Simulation summary

The reaction SnH2* → Sn* + H2(g) (elimination from an adsorbed fragment; the group's H leaves with one of its own H atoms) bridging neighbouring atoms of two dimers in one row (Ge and Ge) on otherwise H-passivated Ge(001)-2×1 surface (lateral cell area of 2.56 nm²) was studied in transition-state theory on HSE06-D3(BJ)//r²SCAN+rVV10 (remark: not checked against measurements), where its log10(k/s⁻¹) at 300 °C equals -0.7, its log10(k/s⁻¹) at 400 °C equals 1.4 and its log10(k/s⁻¹) at 500 °C equals 3.0.
Within HSE06 on r²SCAN geometries, SiGe (F-43m) with Se replacing 1.56% of the Ge atoms (3.7×10²⁰ cm⁻³) (non-SOC calculation, ordered alloy host at its undoped r2SCAN lattice constants, periodic neutral impurity array) (remark: not checked against measurements; its carriers are neither clearly free nor bound) is found to have a VBM shift upon doping, with host-core alignment of -0.043 eV, a spectral weight P_Km(k) of the valence band edge state of 98 % and a Se share of the VB edge of 0.7 %.
An O atom (bonded to 2 In and 2 Zn; 3.57 Å from the defect) at an O vacancy (charge 0; the missing O was bonded to 3 In; nearest metals In at 1.9 Å, In at 2.0 Å, In at 2.6 Å, Ga at 2.7 Å and Ga at 3.2 Å) in amorphous In-Ga-Zn-O (In:Ga:Zn = 2:1:3) was studied in LAK on r²SCAN geometries (remark: such values missed their lab check; a learned potential made the glass), where its oxygen-17 quadrupolar coupling C_Q equals -1.67 MHz.
Within r2SCAN, one N atom captured by the Al monovacancy in AlCV₂ (P6₃/mmc) (N coordinated by 2 Al and 2 V, vacancy formation energy included, N from NH₃ releasing H₂, removed Al referenced to elemental Al) (remark: not checked against measurements) is found to have an energy of solution ΔE_sol (ZPE not included) of 3.02 eV and a zero-point-corrected energy of solution ΔE_sol of 2.59 eV.
CHCHCCHCCH(ads) → CHCHCCHCC(ads) + H(ads) on the Ir(100) surface was studied in rev-vdW-DF2, where its carbon-hydrogen distance in the activated complex (bond being broken) equals 1.48 Å, its magnitude of the imaginary frequency at the transition state in the rigid-slab approximation equals 876 cm-1, its net Bader charge on the adsorbate in the activated complex equals -0.85 e and its zero-point energy correction to the forward activation energy equals -0.14 eV.
RhCl(CO) + HBr → RhHBrCl(CO) (gas phase, oxidative addition) was studied in ωB97X-D3(BJ), where its S(products) − S(reactants) at 298 K and 1 bar equals -131.5 J/(mol K) and its ΔZPVE from reactants to products equals 9.8 kJ/mol.
Vacancy-mediated migration of beryllium in Si₂Ti (Fddd) (substitutional on the Si site, paired with V_Si, lattice parameters a < b < c) was studied in RPBE on r²SCAN geometries (remark: the same calculation in r2SCAN missed its lab check), where its extrinsic diffusion activation energy (fixed vacancy concentration) equals 0.66 eV.
Co/Mo(2 ML)/Ru(0001) (single adatom, pseudomorphic film) was studied in PBEsol (remark: the same calculation in r2SCAN+rVV10 missed its lab check on metal adatoms; functionals disagree on its spin; the added element's arrangement is assumed), where its adatom adsorption energy, E_ads = E(slab+atom) − E(slab) − E(atom) equals -5.028 eV.
Within r²SCAN ΔSCF on r²SCAN+rVV10 geometries, a C atom (bonded to 3 H and Si; C-Si 1.88 Å) of intact adsorbed SiMe2(NMe2)2 on clean β-Ga₂O₃(010) surface (adsorbed at a surface density of 0.73 × 10¹⁴ per cm²) (remark: not checked against measurements; the surface is metastable, as it has a lower form; at best metastable, as a reacted form is lower) is found to have a C 1s CLS (ref.: C bonded to 3 H and 1 Si in BDMADMS gas) of 1.51 eV, an initial-state component of the C 1s chemical shift with respect to C with one Si and 3 H neighbours in bis(dimethylamino)dimethylsilane vapour of 2.37 eV and a screening contribution to ΔBE(C 1s) relative to C bonded to 3 H and Si in gaseous (CH3)2Si[N(CH3)2]2 of -0.86 eV.
Within ωB97M-V/SMD//B3LYP-D4, Si–H bond cleavage in the silicon cluster model Si(SiH₃)₂(OH)-H by OH⁻ in aqueous solution (extra explicit waters: 3, etchant: 1 M, mechanism: associative, path: alternative to the lowest found) (remark: this method missed its lab check; rough, as a constrained structure stands in for a saddle) is found to have a Gibbs free energy barrier at 25 °C (largest rise from the reactants or any preceding minimum) of 51.7 kJ/mol.
Within RPBE//rev-vdW-DF2, the reaction Rh(hfac)(CO)2* → Rh(CO)2* + hfac* on Rh(111) precovered with 7.6 O per nm² (1.57 nm² cell, hfac: hexafluoroacetylacetonate) (remark: the layer has a lower arrangement that the search missed; the barrier may be too high, as the path starts above the reactants' lowest state; the layer rearranges into a higher form than its reference, and a lower one may exist; the search may have missed a lower arrangement of the layer) is found to have an E_TS relative to the gas-phase reactant of 3.40 eV and a transition-state destabilisation relative to the clean surface, both energies referenced to the gas (positive = less stable) of 2.93 eV.
Within HISS, an N vacancy near the interface of a SiO₂ layer on the polar faces of Al₀.₂₅Ga₀.₇₅N (5.8 Å into Al₀.₂₅Ga₀.₇₅N from interface 2, N-polarity (0001̄) face of Al₀.₂₅Ga₀.₇₅N touching SiO₂, 2 bonds to Al and 2 to Ga) (remark: one site in one model; includes a wider rearrangement of the stack; not converged with the cell's size; an unsure charge correction; the same calculation in HSE06 missed its lab check) is found to have a spacing of the (q/q−1) and (q+1/q) charge transition levels, U_eff = ε(q/q−1) − ε(q+1/q), at q = +2 of -0.15 eV.